{"compound": "wurtzite aluminium phosphide", "method": "r²SCAN+D3(BJ)", "static dielectric constant κ": 9.5, "expt.": "AlP (zincblende, F-43m): static permittivity = 9.8 (298 K)"}
{"compound": "Ga3AlO6", "space_group": "R3", "method": "DFT-PBEsol", "static dielectric constant κ": 13.8}
{"compound": "ordered Mg0.5Cd0.5Te", "space_group": "I-42d", "system": "+3% strain along [001], no Poisson relaxation", "method": "DFT-PBEsol", "static dielectric constant κ": 9.9}
{"compound": "lithium hydride (LiH)", "space_group": "Fm-3m", "system": "+1.6% strain along [111], no Poisson relaxation", "method": "DFT-PBEsol", "static dielectric constant κ": 14.4, "expt.": "unstrained LiH (Fm-3m): static permittivity = 12.9 (table mostly at 300 K)"}
{"compound": "ZrSn3C4", "space_group": "P-43m", "system": "+1% uniaxial deformation along [001]", "method": "DFT-PBEsol", "static dielectric constant κ": 16.3}
{"compound": "LiCuBr2", "space_group": "P-4m2", "system": "(001) biaxial strain, ε = -0.75%", "method": "PBE+D3(BJ)", "static dielectric constant κ": 5.8}
{"compound": "tetragonal strontium hafnate", "system": "+1.5% uniaxial deformation along [100]", "method": "DFT-PBE", "static dielectric constant κ": 44.8, "expt.": "unstrained SrHfO3 (Pnma): static permittivity = 19 (approximate value)"}
{"compound": "wurtzite cadmium sulphide", "space_group": "P6_3mc", "system": "pressure: 4 GPa", "method": "DFT-PBEsol", "remark": "doubtful", "static dielectric constant κ": 8.9, "expt.": "CdS (P63mc) at ambient pressure: static permittivity = 9.53 (compressional-mode transducer orientation)"}